Calculated properties

[r2SCAN meta-GGA] Ba3Ca2Si2N6 (C2/c): axial strain εa (%) at a volume strain of 1% = 0.22, axial strain εb (%) at a volume strain of 1% = 0.43, axial strain εc (%) at a volume strain of 1% = 0.33